Simulation summary

Task: estimate the harmonic transition-state theory on r2SCAN+rVV10//rev-vdW-DF2 result for NH3* dissociation to NH2* + H* on I/Mo(321) with 6.3 I atoms/nm² (1.11 nm² surface supercell) (remark: the same calculation in rev-vdW-DF2 missed its lab check on clean surfaces' barriers; the barrier may be too high, as the path starts above the reactants' lowest state; the layer rearranges into a higher form than its reference, and a lower one may exist).
Answer: log10 of the forward rate constant in s⁻¹ at 200 °C 1.9, log10 of the forward rate constant in s⁻¹ at 300 °C 3.6, log10 of the forward rate constant in s⁻¹ at 400 °C 4.9 and log₁₀(k_−1/s⁻¹), reverse step, per site with θ = 1 for each reacting adsorbate, T = 300 °C -3.3

Q: What does harmonic transition-state theory on rev-vdW-DF2 give for the reaction Rh(acac)(cod)* → Rh(cod)* + acac* on Rh(211) precovered with 11.2 B per nm² (1.78 nm² cell, acac: acetylacetonate, cod: 1,5-cyclooctadiene) (remark: this method missed its lab check on clean surfaces' barriers; the surface itself rearranges; may be too fast, as any rise to the separated fragments isn't counted)?
A: The log10 of the forward rate constant in s⁻¹ at 200 °C is 9.6, the log10 of the forward rate constant in s⁻¹ at 300 °C is 10.2 and the log10 of the forward rate constant in s⁻¹ at 400 °C is 10.7.

Task: estimate the harmonic transition-state theory on optB88-vdW//rev-vdW-DF2 result for the reaction Ir(CH2CHCH2)3* → Ir(CH2CHCH2)2* + CH2CHCH2* on Ir(111) precovered with 3.7 NH per nm² (1.61 nm² cell) (remark: the same calculation in rev-vdW-DF2 missed its lab check on clean surfaces' barriers; the layer rearranges into a lower form than its reference; counts from the reactant's rearranged layer; the top may be too high, as its layer is in a higher form than the reactant's; the search may have missed a lower arrangement of the layer; DFT didn't follow the whole path; the saddle is mainly another motion than the bond's breaking; may be too fast, as any rise to the separated fragments isn't counted).
Answer: log10 of the forward rate constant in s⁻¹ at 200 °C 4.8, log10 of the forward rate constant in s⁻¹ at 300 °C 6.3 and log10 of the forward rate constant in s⁻¹ at 400 °C 7.4

Q: What does harmonic transition-state theory on RPBE//rev-vdW-DF2 give for the reaction NH3* + F* → NH2* + HF* on Ru(0001) precovered with 11.8 F per nm² (1.02 nm² surface supercell)?
A: The log10 of the forward rate constant in site⁻¹ s⁻¹ at 200 °C and unit coverages is -3.0, the log10 of the forward rate constant in site⁻¹ s⁻¹ at 300 °C and unit coverages is -0.3 and the log10 of the forward rate constant in site⁻¹ s⁻¹ at 400 °C and unit coverages is 1.7.